Computed values

O3 on the (101) surface of α-cristobalite SiO2 carrying 4.9 Si–CH3 groups per nm², coverage 0.61 per nm², reacted: CH3O3 (with CH3 from the surface, on Si)
functional: rev-vdW-DF2//r²SCAN+rVV10
remark: not checked against measurements; other products may be lower
reactive chemisorption energy, gas-phase reference (negative = exothermic): -2.59 eV

PCl3 on clean Ge(100)-p(2×2) with buckled dimers, coverage 0.78 per nm², reacted: split into PCl2 (on Ge) and Cl (on Ge), 1 P-Cl bond opened
functional: rev-vdW-DF2//r²SCAN+rVV10
remark: the same calculation in r2SCAN+rVV10 missed its lab check; other products may be lower
reactive chemisorption energy, gas-phase reference (negative = exothermic): -2.04 eV

SnCl4/Si(100)-(2×1) with OH and H on opposite ends of each dimer and every OH on the same side of the row, coverage 0.85 per nm², reacted: split into SnCl3 (on Si) and Cl (on Si), 1 Sn-Cl bond opened
functional: RPBE-D3//r²SCAN+rVV10
remark: not checked against measurements; other products may be lower
reactive chemisorption energy, gas-phase reference (negative = exothermic): -1.34 eV

MoF6 on monoclinic HfO2(001) after fluorination to 7.6 bridging F per square nanometre, coverage 0.95 per nm², reacted: split into MoF5 (on Hf and O) and F (on Hf), 1 Mo-F bond opened
functional: ωB97M-V//r²SCAN+rVV10
remark: not checked against measurements; one of several forms of this termination; the surface is metastable, as it has a lower form; other products may be lower
reactive chemisorption energy, gas-phase reference (negative = exothermic): -1.96 eV

AlMe3 adsorbed on chlorinated α-Al2O3(0001), with 5.1 terminal Cl and 5.1 bridging OH per nm², coverage 0.73 per nm², reacted: split into AlC2H6Cl (with Cl from the surface, on Cl) and CH3 (on Al), 1 Al-C bond opened
functional: RPBE-D3//r²SCAN+rVV10
remark: not checked against measurements; counts from the monomer, though the vapour can be largely dimers; other products may be lower
reactive chemisorption energy, gas-phase reference (negative = exothermic): -0.70 eV

Sn(NMe2)4 adsorbed on bare AlN(10-10), coverage 0.59 per nm², reacted: split into SnC4H12N2 (on Al and N), C2H6N (on Al and N) and C2H6N (on Al), 2 Sn-N and 1 C-H bonds opened and 1 N-H bond formed
functional: r²SCAN+rVV10
remark: not checked against measurements; other products may be lower
reactive chemisorption energy, gas-phase reference (negative = exothermic): -6.43 eV